Formula	Space group	Case	Functional	Result
Mn2CrGeS6	R3	ε_[0001] = +4.5%, uniaxial	GGA-PBEsol	lattice constant a 5.801 Å; lattice constant c 16.38 Å; density 4.454 g/cm³; mean distance to the nearest neighbour 2.284 Å; shortest distance from Ge to its first shell of neighbours 2.402 Å; longest distance from Ge to its first shell of neighbours 2.482 Å
K2GeI4	I4/mmm	-	PET-OMAD-S (machine-learned potential)	volume 41.7 Å³/atom